Simulation summary

Task: estimate the r2SCAN+rVV10 result for the (010) face of GdFeO3-type BaZrS3 (terminated by S over Zr, from the bulk band edges).
Answer: conduction band minimum below the vacuum level 5.1 eV

Task: estimate the r2SCAN meta-GGA result for the (11-1) face of fergusonite NdNbO4 (terminated by O over Nd, from the bulk band edges) (remark: 4f levels left out).
Answer: conduction band minimum below the vacuum level 1.4 eV

Q: What does r2SCAN meta-GGA give for the (11-1) face of LuBiO3 (lutetium bismuth oxide) [C2/c] (terminated by O over BiO, from the bulk band edges)?
A: The conduction band minimum below the vacuum level is 3.7 eV.

Task: estimate the HSE06 hybrid DFT result for the (010) surface of Ba5CaTe6 [C2/m] (ending in 2 Ba over 2 Te, from the bulk band edges).
Answer: conduction band minimum below the vacuum level 2.3 eV

Q: What does r2SCAN meta-GGA give for the (011) face of BaMoO3(SeO3) [P2_1/c] (terminated by O over half a plane of O and O, from the bulk band edges)?
A: The conduction band minimum below the vacuum level is 3.6 eV.

Q: What does HSE06 hybrid DFT give for the (110) surface of Al2MoO6 [P42/mnm] (ending in O (out of 3 O) over 2 O (out of 3 O) and Al4Mo2O6, from the bulk band edges)?
A: The conduction band minimum below the vacuum level is 6.3 eV.

Task: estimate the HSE06 hybrid DFT result for the (110) face of SeO2 [P4_2/mbc] (terminated by half a plane of O over half a plane of Se, half a plane of O, half a plane of Se, 2 O, half a plane of O and Se, from the bulk band edges).
Answer: conduction band minimum below the vacuum level 4.2 eV

Q: What does r2SCAN+rVV10 give for the (001) surface of C13H14Cl2N2Pb [P21/m] (ending in Cl over 2 H, from the bulk band edges)?
A: The conduction band minimum below the vacuum level is 2.6 eV.

Q: What does HSE06 hybrid DFT give for the (010) face of SrNi2(PO4)2 [P-1] (terminated by NiO over O, O, P and O, from the bulk band edges)?
A: The conduction band minimum below the vacuum level is 2.7 eV.

Q: What does HSE06 hybrid DFT give for the (10-11) face of Sr3GaRhO6 (strontium gallium rhodium oxide) [R-3c] (terminated by half a plane of Rh over O, from the bulk band edges)?
A: The conduction band minimum below the vacuum level is 0.7 eV.

Task: estimate the r2SCAN+rVV10 result for the (05-54) face of Ba3GdInS6 (barium gadolinium indium sulfide) [R-3c] (terminated by S over S and S, from the bulk band edges).
Answer: conduction band minimum below the vacuum level 2.5 eV

Task: estimate the HSE06 hybrid DFT result for the (01-120) face of Cd5Te4S [R3m] (terminated by Cd5Te4S over Cd5Te4S, from the bulk band edges).
Answer: conduction band minimum below the vacuum level 4.5 eV

Q: What does r2SCAN+U give for the (001) surface of ZnFe2(AsO4)2(OH)2 [P21/c] (ending in O over half a plane of Fe2O2 and AsO, from the bulk band edges)?
A: The conduction band minimum below the vacuum level is 4.3 eV.

Task: estimate the r2SCAN+U result for the (001) face of BaMnO(BO3) [Pnma] (terminated by O over B, 2 O, Ba and O, from the bulk band edges).
Answer: conduction band minimum below the vacuum level 2.9 eV

Task: estimate the r2SCAN meta-GGA result for the (010) face of arsenopyrite-type RuSbTe (terminated by SbTe over 2 Ru, from the bulk band edges).
Answer: conduction band minimum below the vacuum level 4.2 eV

Q: What does HSE06 hybrid DFT give for the (010) surface of Sr4Ti5Si4O22 [C2/m] (ending in half a plane of Ti2O12 over Sr4Ti3Si4O10, from the bulk band edges)?
A: The conduction band minimum below the vacuum level is 4.5 eV.